Calculated properties

| Compound | Symmetry | Case | Theory | Remark | Result |
|---|---|---|---|---|---|
| Ge | - | interstitial Mn, at the measured lattice, charge +1, spin 2, about C3v symmetry, nucleus: Ge with 4 Ge at 2.43 to 2.53 Å and 1 Mn at 2.88 Å, 2.88 Å from the atom with the most spin, mean of 3 alike | r²SCAN on HSE06 geometries | - | net unpaired spin inside the atomic Voronoi polyhedron -0.026 electrons |
| amorphous Ga-Zn oxide (Ga:Zn = 1:5) | - | O atom (neighbours Ga at 1.85 Å (which has 4 O), Zn at 1.91 Å (4 O), Zn at 1.98 Å (4 O), Zn at 2.40 Å (4 O)), defect-free, quenched sample 5, 1 eV broadening, energy scale calibrated to ZnO's measured peak | r²SCAN with half a core hole | not checked against measurements; a learned potential made the glass | O K-edge absorption cross section at the 1st of 4 peaks 1.13 Mb; O K-edge XAS peak cross-section (peak 2 of 4) 0.93 Mb; σ_peak (O K-edge XAS, peak 3 of 4) 0.70 Mb; O K-edge XAS peak cross-section (peak 4 of 4) 0.49 Mb |
| GaF3(01-12) slab at its fivefold-coordinated site | - | reaction Ga* + 3 F* + 3 SiH4(g) → Ga vacancy + GaH3(g) + 3 SiH3F(g) at a top Ga atom (originally bonded to 5 F), lateral cell area of 2.01 nm² | ωB97M-V//r²SCAN+rVV10 | r2SCAN+rVV10 missed its lab check on which materials etch | net reaction energy per atom removed 2.89 eV |
| a-InGaZnO (In:Ga:Zn = 1:1:4) | - | O atom (bonded to 1 Ga and 3 Zn; 3.28 Å from the defect) at interstitial H (charge -1; as H on metal; nearest metals Zn at 1.7 Å, In at 2.0 Å, Zn at 2.8 Å, In at 3.3 Å and Zn at 3.4 Å) | LAK on r²SCAN geometries | such values missed their lab check; a learned potential made the glass; usually not the lowest form at this charge | NQCC C_Q for ¹⁷O -2.49 MHz |
| uncovered (111) face of copper | - | surface Cu atom (bonded to 9 Cu, and to O of the adsorbate; 0.1 Å above the adsorbate-free surface's top heavy atom) beside intact adsorbed BuPO3H2, at a coverage of 0.67/nm² | r²SCAN ΔSCF on r²SCAN+rVV10 geometries | its lab check passed, but had no case like this | Cu 2p3/2 BE (vs. EF, one-point calibration to experiment) 932.40 eV; ΔEB(Cu 2p3/2) relative to the substrate line -0.40 eV; initial-state part of BE(Cu 2p3/2) − BE(substrate Cu 2p3/2) -0.37 eV; core-hole screening contribution to the Cu 2p3/2 BE shift relative to the substrate signal -0.03 eV |
| a-SiCN:H (21 at.% H, Si46N32C26H28) | - | reaction Si-C + HCl → Si-Cl + H-C of one molecule with one Si-C bond, at one 1.96 Å bond picked for a low transition state and as typical, with the attacked Si bonded to 2 N and 2 C, and the leaving C to 1 H and 3 Si at angles of 106°, 114° and 120° to the bond | r²SCAN+rVV10 | this method missed its lab check on reaction energies; the glass is a bond-switching model; this glass's gap and easiest reactions may be those of defects | Gibbs free energy of reaction at 25 °C with each gas at 1 bar -0.67 eV; Gibbs free energy of reaction at 400 °C with each gas at 1 bar -0.07 eV; Gibbs free energy of reaction at 900 °C with each gas at 1 bar 0.71 eV |
| MgZnO2 (Pmc21) with H on 3.12% of the O sites (1.3×10²¹ cm⁻³) | - | ordered alloy, periodic array of neutral dopants, site beside 2 Mg and 2 Zn, at the undoped r2SCAN lattice, site symmetry m, no spin-orbit coupling | LAK on r²SCAN geometries | not checked against measurements; another form is close in energy, and other methods may prefer it | relative band velocity at EF (doped/undoped, with the dopant-array band-folding correction) 0.79; spectral weight retained by the unfolded band at EF 77 %; H character of the band at the Fermi surface 0.9 %; Fermi-surface band character from the original atom on the dopant site, before substitution 2.0 % |
| second transition state in the aqueous cleavage of the Ti-N bond of Ti(OH)3-NHTi(OH)3 (a cluster model of the oxidised surface of a nitride of Ti) by H2PO4⁻ | - | 3 further explicit waters, etchant at 1 mol/L, a path on which the metal first binds the new group; at this point: Ti-O forms | B3LYP-D4/C-PCM | - | interatomic distance r(Ti-N) for the bond to the departing group 2.247 Å; imaginary frequency magnitude 93 cm^-1; Ti···O distance for the bond being formed 2.779 Å; attack angle relative to the bond to the leaving group 90 ° |
| β-Ga2O3 | #12 | S substituting for O, threefold-coordinated O site with two octahedral Ga neighbors, charge state +2, S relaxed off-site, no free-carrier scattering, direction-averaged | r²SCAN + T-matrix and Boltzmann transport | this method missed its lab check on dopants that give free carriers; the defect's scattering is probably a little low | lattice thermal conductivity (LTC) with 1 × 10^17 defects/cm^3 at T = 300 K 18.7 W m⁻¹ K⁻¹; phonon heat conductivity for 1 × 10¹⁸ defects per cubic centimetre at 300 K 18.7 W m⁻¹ K⁻¹; lattice thermal conductivity at 300 K for a defect concentration of 1 × 10¹⁹ cm⁻³ 18.1 W m⁻¹ K⁻¹; phononic thermal conductivity at 300 K with 1 × 10²⁰ defects per cubic centimeter 14.7 W m⁻¹ K⁻¹; lattice thermal conductivity at 300 K for a defect concentration of 1 × 10²¹ cm⁻³ 7.86 W m⁻¹ K⁻¹ |
| amorphous SiO2 (OH/Si = 1/6, modeled as Si36O75H6) | - | reaction Si-OH + CH3OH → Si-OCH3 + H2O of one molecule with one Si-OH bond, at one typical 1.61 Å bond of the attacked SiO4 unit, leaving O attached to 1 H and 1 Si, its other bond at 123° to this one | PBE0-D3(BJ) on r²SCAN+rVV10 geometries | the glass is a bond-switching model | calculated band gap Eg at Γ of the pristine host (no molecule present) 8.20 eV; calculated supercell band gap at Γ with the unreacted molecule nearby 7.91 eV; calculated band gap Eg at Γ for the transition structure 7.69 eV; calculated product-state energy gap of the cell at the Gamma point 7.42 eV |
| decomposition of adsorbed MoBr3 to adsorbed MoBr2 and adsorbed Br on silicon-terminated Mo3Si(110) with 17.7 preadsorbed silicon atoms per square nanometer | - | simulation cell of 1.35 nm² in the surface plane | rev-vdW-DF2 | the surface itself rearranges; the search may have missed a lower arrangement of the layer | length of the breaking Mo-Br bond in the transition state 3.34 Å; imaginary frequency of the transition state (magnitude, rigid slab) 27 cm^-1; net charge on the adsorbate at the saddle point (Bader partitioning) -1.08 e; zero-point energy contribution to the forward activation barrier 0.00 eV |
| HfZrO4 (hafnium zirconium oxide) | #7 | La substituting for Hf paired with an O monovacancy, polar orthorhombic phase, Hf and Zr in alternate (001) planes, charge +2, spin 1/2, on the O site with 2 Hf and 1 Zr at a mean 2.11 Å, about C1 symmetry, nucleus: Zr with 7 O at 2.05 to 2.23 Å, 3.16 Å from the atom with the most spin | r²SCAN on HSE06 geometries | the defect's images may have set the spin's place | ⁹¹Zr quadrupole coupling constant CQ 16.0 MHz; net unpaired spin inside the atomic Voronoi polyhedron -0.005 electrons |
| uncovered (110) face of tantalum | - | band of the symmetric Ta-C stretch of CH bonded to two C and two Ta (the lower in wavenumber of 2 such; 2 modes per cell) at the reacting site after the step RuCp2 → Ru(C5H5)* + C5H5*, lateral cell size 1.2 nm² | rev-vdW-DF2 | the product may have lower forms | avg. bond length (stretching bonds) 2.429 Å |
| amorphous In-Zn mixed oxide with a molar In-to-Zn ratio of 5:1 | - | O atom (bonded to 4 In; 3.20 Å from the defect) at an O vacancy holding two H (charge +2; as one H on metal and a hydroxyl; the missing O was bonded to 2 In and 1 Zn; nearest metals Zn at 1.9 Å, In at 2.3 Å, In at 2.5 Å, Zn at 2.7 Å and In at 3.4 Å) | HSE06 on r²SCAN geometries | such values missed their lab check; a learned potential made the glass | NQCC C_Q for ¹⁷O 2.46 MHz |
| neutral Si–Ge bond hydrolysis in Si(GeH3)(OH)2–GeH3 (SiGe cluster model) in water | - | no extra explicit waters, [etchant] = 1 mol/L, direct path with no adduct formed | ωB97M-V/C-PCM//B3LYP-D4 | this method missed its lab check; ωB97M-V's barriers for Ge and SiGe are far above those from measured etch rates | Gibbs energy of activation at 25 °C taken as the largest increase from the reactants or any preceding minimum 127.3 kJ/mol; log10 of the per-bond transition state theory rate in s⁻¹ at 25 °C in pure H2O -9.5 |
| the reaction RhCl(CO)2* → RhCl(CO)* + CO* on Si-terminated MnP-type RhSi(011) (axes b < a < c) precovered with 7.6 I per nm² | - | 1.58 nm² cell | r²SCAN+rVV10//rev-vdW-DF2 | the same calculation in rev-vdW-DF2 missed its lab check on clean surfaces' barriers; the layer rearranges into a higher form than its reference, and a lower one may exist; it binds differently on the clean surface | difference in gas-referenced transition-state energy between the covered and clean surfaces (covered − clean) 3.29 eV |